Simulation summary

Crystal; Space group; System; Theory; Result
lanthanum selenide LaSe2; P21/c, no. 14; (001) surface plane, 4.2 Å thin film; HSE06; EA 3.4 eV
Sr2Sn; Pnma; (001) surface, 5.0 Å film; HSEsol; theoretical bandgap 0.2 eV
Ni3Sb2As2; P21/c; (010) surface, 15.9 Å film; HSE06; theoretical bandgap 0.0 eV
BaTi2HfO6; Pmn21; -; PBEsol; "near-Fermi-level density of states (DOS, window half-width ≈ 0.4 eV) 0.426 states/eV per atom; DOS spin polarization near EF 74.56 %; maximum spin magnetic moment on a single atom 0.660 μB"